Computed values

Formula	Symmetry	Method	Bulk modulus [GPa]
SnPbSi4Ge6	Cm, No. 8	PET-OMat-S (machine-learned potential)	58